Calculated properties

Calculations on the gas-phase abstraction Zn(C2H5)2 + Cl → Zn(CH3CH)(C2H5) + HCl with r2SCAN-D4//ωB97X-D3(BJ) yield a heat of reaction ΔH at 298 K of -51.7 kJ mol⁻¹.

Calculations on the transition state of the gas-phase abstraction Cu(Me-amd) + CH3 → Cu(CH3NC(CH2)NCH3) + CH4 (doublet path; Me-amd: N,N'-dimethylacetamidinate) with ωB97X-D3(BJ) yield a length of the breaking C–H bond of 1.30 angstrom, a Mayer bond order of the scissile carbon–hydrogen bond of 0.55, a length of the developing carbon–hydrogen bond of 1.39 angstrom and a Mayer bond order of the developing carbon–hydrogen bond of 0.50.

Calculations on a C dopant on an O site adjacent to a Ga dopant on a Hf site in ordered Hf0.5Zr0.5O2 in Pc, No. 7 (polar orthorhombic phase, Hf and Zr in alternate (001) planes, charge 0, spin 1/2, on the O site with 2 Hf and 1 Zr at a mean 2.11 Å, about C1 symmetry, nucleus: O with 2 Zr at 2.03 to 2.16 Å and 1 Hf at 2.07 Å, 2.7 Å from the atom with the most spin) with r2SCAN on HSE06 geometries (remark: this charge is never the stable one; in a test radical the isotropic part was over 25% off the all-electron value) yield a Fermi contact hyperfine coupling a_iso of ¹⁷O of -14.3 MHz and a ¹⁷O anisotropic HFCC A_aniso (A∥ = A_iso + 2A_aniso) of -5.22 MHz.

With DD-r2SCAN, we obtain for N on the O site adjacent to H at an interstitial site in sinoite (disilicon dinitride oxide) (in its lowest form at each charge) (remark: the pair may not be bound; not checked against measurements) a (0/-2) transition level above the valence band of 6.48 eV, a ∂(ε(0/-2) − E_VBM)/∂P of 33 meV/GPa and a ∂(E_CBM − ε(0/-2))/∂P of 30 meV/GPa.

With ωB97M-V//ωB97X-D3(BJ), we obtain for gaseous W(SiCl3)Br4 a ground-state spin degeneracy 2S+1 of 2.

With r2SCAN+rVV10, we obtain for a gain peak (mostly the antisymmetric C-H stretch of CH3 bonded to C) in the infrared difference spectrum (after less before, reacting groups only, field normal to the surface, 20 cm-1 line width) of the step AlMe2(OiPr) → AlMe(OiPr)* + Me* on bare (110)-oriented Mo (1.1 nm² cell) (remark: not checked against measurements; the product may have lower forms) a per-cell gain in infrared absorption intensity, given as that of one equally tall line of 10 km/mol.

With transition-state theory on HSE06-D3(BJ)//r2SCAN+rVV10, we obtain for the reaction H2O(g) → OH* + H* (dissociative adsorption) at two neighbouring top atoms (bare C and bare C) on otherwise H-covered diamond(111) (0.88 nm² cell) (remark: r2SCAN+rVV10 missed its lab check on barriers; a spin crossing wasn't calculated; a structure isn't fully relaxed) a log k (base 10, s⁻¹) referenced to the adsorbed state, T = 700 °C of 8.6.

Calculations on the reaction Cu(Cp)* + O* → Cu(cyclo[CCHCHCHCH])* + OH* on Cu(111) with rev-vdW-DF2 (remark: this method puts whole depositions too far uphill; an adsorbate's ring lies on the surface, and has nearly left its metal) yield a ΔE of reaction with adsorbates at infinite separation of 0.16 eV.